1. AlCuNiW [F-43m, No. 216]: MN12-SX density of states N(E) averaged over approximately E_F ± 0.2 eV 0.606 states/eV per atom, avg. Fermi velocity v_F 4.791 10⁵ m/s
2. YZrZn2 [Fm-3m]: PBEsol density of states N(E) averaged over approximately E_F ± 0.2 eV 1.091 states/eV per atom, avg. Fermi velocity v_F 2.355 10⁵ m/s, G_VRH 33.96 GPa, Young's modulus (Voigt–Reuss–Hill average) 90.17 GPa, c11 111.5 GPa, c12 75.08 GPa
3. Zn3SeC3 [P-6m2]: optB88-vdW density of states N(E) averaged over approximately E_F ± 0.2 eV 0.384 states/eV per atom
4. AsP [P-3m1, No. 164], P = 2 GPa: r2SCAN+D3(BJ) density of states N(E) averaged over approximately E_F ± 0.2 eV 0.147 states/eV per atom, avg. Fermi velocity v_F 7.044 10⁵ m/s
5. C5Cr4 [I4/m, No. 87]: SCAN density of states N(E) averaged over approximately E_F ± 0.2 eV 0.812 states/eV per atom
6. GeOSc3 [Pm-3m, No. 221]: WC density of states N(E) averaged over approximately E_F ± 0.2 eV 0.928 states/eV per atom
7. NbRu3 [Pmm2]: TPSS density of states N(E) averaged over approximately E_F ± 0.2 eV 1.030 states/eV per atom, avg. Fermi velocity v_F 3.675 10⁵ m/s
8. ordered Be2Zr0.5Ti0.5 [Immm, No. 71], +1% biaxial strain in (001), no Poisson relaxation: SOGGA density of states N(E) averaged over approximately E_F ± 0.2 eV 0.562 states/eV per atom, strain energy 2.275 meV atom⁻¹, average in-plane stress (tensile positive) 2.997 GPa
9. AgAuCaGe2 [I-4m2, No. 119]: r2SCAN+rVV10 density of states N(E) averaged over approximately E_F ± 0.2 eV 0.272 states/eV per atom
10. Ag2CuIn [P4/mmm, No. 123]: HSE06 density of states N(E) averaged over approximately E_F ± 0.2 eV 0.230 states/eV per atom, avg. Fermi velocity v_F 14.47 10⁵ m/s
11. SrCu2 [Fd-3m]: HSE06 density of states N(E) averaged over approximately E_F ± 0.2 eV 0.471 states/eV per atom
12. C4NbSiV2 [P3m1, No. 156]: rSCAN density of states N(E) averaged over approximately E_F ± 0.2 eV 0.585 states/eV per atom
13. CN3VW3 [Amm2, No. 38], in the NbW3CN3 lattice: HSE06 density of states N(E) averaged over approximately E_F ± 0.2 eV 0.356 states/eV per atom
14. HfSe3TeZr [P3m1, No. 156], under uniaxial strain of -1.5% in the [1-100] direction: MVS density of states N(E) averaged over approximately E_F ± 0.2 eV 0.108 states/eV per atom
15. Ba2Al3Ag [R-3m]: r2SCAN density of states N(E) averaged over approximately E_F ± 0.2 eV 0.524 states/eV per atom, Drude plasma energy ħω_p averaged over directions 4.148 eV, ħω_p,ab 4.025 eV, Drude plasma energy ħω_p along the c axis 4.383 eV, direction-averaged ρλ 18.16 10⁻¹⁶ Ω m², ab-plane ρ × λ 20.03 10⁻¹⁶ Ω m²
16. CSbZr2 [P6_3/mmc, No. 194]: HSE06 density of states N(E) averaged over approximately E_F ± 0.2 eV 0.426 states/eV per atom
17. MgAuZn2Se4 [I-42m], -1.2% biaxial strain in the (001) plane: r2SCAN+SOC density of states N(E) averaged over approximately E_F ± 0.2 eV 0.566 states/eV per atom, strain energy 1.112 meV atom⁻¹, average in-plane stress (tensile positive) -0.638 GPa
18. Ni2PtRu3 [P3m1, No. 156]: WC density of states N(E) averaged over approximately E_F ± 0.2 eV 1.305 states/eV per atom, spin polarization ratio near the Fermi energy -38.09 %, max. atomic spin moment m_s 0.613 Bohr magnetons
19. Ti4SiSn [C2/m]: WC density of states N(E) averaged over approximately E_F ± 0.2 eV 0.824 states/eV per atom
20. ordered Ta0.2Nb0.8 [I4/mmm, No. 139]: vdW-DF-cx density of states N(E) averaged over approximately E_F ± 0.2 eV 1.499 states/eV per atom
21. MnOZr3 [Pm-3m, No. 221], under uniaxial strain of -3% in the [110] direction: HSE06 density of states N(E) averaged over approximately E_F ± 0.2 eV 0.528 states/eV per atom, spin polarization ratio near the Fermi energy -36.46 %, max. atomic spin moment m_s 4.415 Bohr magnetons, strain energy 9.212 meV atom⁻¹, applied uniaxial stress (σ > 0 for tension) -5.420 GPa
22. Se3SnTeZn3 [R3m, No. 160]: optB88-vdW density of states N(E) averaged over approximately E_F ± 0.2 eV 0.182 states/eV per atom
23. IrMo4Pt3 [Amm2, No. 38]: LDA density of states N(E) averaged over approximately E_F ± 0.2 eV 0.630 states/eV per atom
24. RuTa5 [Cmmm, No. 65]: HSE06 density of states N(E) averaged over approximately E_F ± 0.2 eV 0.686 states/eV per atom
25. SiZr2 [I4/mcm, No. 140], (001) in-plane biaxial strain of -1.6%: r2SCAN density of states N(E) averaged over approximately E_F ± 0.2 eV 0.484 states/eV per atom, strain energy 8.663 meV atom⁻¹, average in-plane stress (tensile positive) -4.408 GPa
26. MoNiPt2 [P4/mmm, No. 123]: AM05 density of states N(E) averaged over approximately E_F ± 0.2 eV 1.071 states/eV per atom, avg. Fermi velocity v_F 3.917 10⁵ m/s
27. AlCa3Mg2 [P4/mmm, No. 123]: SCAN density of states N(E) averaged over approximately E_F ± 0.2 eV 0.637 states/eV per atom
28. Ga2PdRuTi2 [P-6m2, No. 187], P = 12 GPa: HSE06 density of states N(E) averaged over approximately E_F ± 0.2 eV 0.428 states/eV per atom
29. HfPd2Mn [I4/mmm]: PBEsol+SOC density of states N(E) averaged over approximately E_F ± 0.2 eV 0.780 states/eV per atom, max. atomic spin moment m_s 3.466 Bohr magnetons, largest magnitude of the atomic orbital moment μ_L 0.023 Bohr magnetons
30. AsTa3 [Pm-3n, No. 223]: revTPSS density of states N(E) averaged over approximately E_F ± 0.2 eV 0.429 states/eV per atom
31. C4GeSi3Sn2 [R3m, No. 160], P = 6 GPa: optB88-vdW density of states N(E) averaged over approximately E_F ± 0.2 eV 0.115 states/eV per atom
32. N5Nb4 [I4/m, No. 87], under uniaxial strain of -0.75% in the [100] direction: r2SCAN density of states N(E) averaged over approximately E_F ± 0.2 eV 0.198 states/eV per atom, strain energy 0.977 meV atom⁻¹, applied uniaxial stress (σ > 0 for tension) -3.740 GPa